Calculated properties

Calculations on the reaction O-H* + Ti(C5Me5)(OMe)3 → O-Ti(OMe)3* + C5Me5H (first ligand exchange) on (101) face of α-cristobalite (SiO2) bearing 4.9 single silanols (≡Si–OH) per square nanometre (1.63 nm² cell) with HSE06-D3(BJ)//r2SCAN+rVV10 yield a lowest unoccupied level of the slab (after the step, with any gaseous product gone, relative to vacuum) of -2.08 eV.

Calculations on the gas-phase dissociation Mg(NMe2)2 → Mg(NMe2) + NMe2 with CCSD(T)//ωB97X-D3(BJ) (remark: not checked against measurements) yield a bond dissociation energy at 0 K of 2.96 eV.

With r2SCAN meta-GGA, we obtain for a Zn atom (bonded to 5 O; 3.79 Å from the defect) at an O vacancy (charge +2; the missing O was bonded to 2 In and 2 Zn; nearest metals Zn at 2.1 Å, Zn at 2.3 Å, In at 2.4 Å, In at 2.4 Å and Zn at 2.8 Å) in amorphous In-Zn oxide (In:Zn = 1:2) (remark: such values missed their lab check; a learned potential made the glass; includes a lasting rearrangement of the glass) a quadrupole coupling C_Q of ⁶⁷Zn of 17.7 MHz and a field-gradient asymmetry η of 0.61.

With HSE06 hybrid DFT, we obtain for an Au_i center in alpha-aluminium fluoride (No. 167) a distance from the Au atom to its nearest neighbour, F (charge +2) of 2.08 Å, a distance from the Au atom to its nearest neighbour, F (charge +1) of 2.26 Å and a distance from the Au atom to its nearest neighbour, F (charge -1) of 2.30 Å.

With RPBE, we obtain for 5-atom zinc cluster on the (111) surface of iridium (lowest form found, unreacted with the surface) (remark: the same calculation in r2SCAN+rVV10 missed its lab check) a binding energy per atom against isolated adatoms (positive if bound) of 0.08 eV, an energy per atom relative to the bulk metal of -0.51 eV, a binding energy per atom against free atoms (positive if bound) of 1.25 eV and an energy to split into adsorbed clusters of 3 and 2 atoms of 0.22 eV.

Calculations on NaCl-type MgO with 4 Ga on Mg sites and 2 vacant Mg sites in 16 formula units (lowest arrangement found, stress-free, space group C2/m) with r2SCAN+rVV10 (remark: not checked against measurements) yield an effective coordination number of Ga of 5.6, a largest displacement of Ga from its ideal site of 0.07 Å and a largest displacement of O from its ideal site of 0.22 Å.

With r2SCAN-D4/SMD//B3LYP-D4, we obtain for Si-H bond cleavage in Si(SiH3)(SnH3)(OH)-H (a cluster model of SiGeSn) by F⁻ in aqueous solution (3 further explicit waters, etchant at 1 mol/L, associative path) (remark: this method missed its lab check; no saddle was found, so a constrained structure stands in for it) a Gibbs energy of the first transition state relative to the separated reactants (Si-F forms, 25 °C) of 34.6 kJ/mol.

Calculations on a Zn_Ti center in rutile (titania) (charge -1, spin 1/2, about Cs symmetry, nucleus: Ti with 6 O at 1.83 to 2.09 Å, 2.09 Å from the atom with the most spin) with HSE06 hybrid DFT (remark: this charge is never the stable one) yield a principal ⁴⁷Ti hyperfine value (smallest in size) of 3.06 MHz, a principal ⁴⁷Ti hyperfine value (middle in size) of 3.48 MHz, a principal ⁴⁷Ti hyperfine value (largest in size) of 3.75 MHz and a core-polarization part of the isotropic ⁴⁷Ti hyperfine coupling of -0.94 MHz.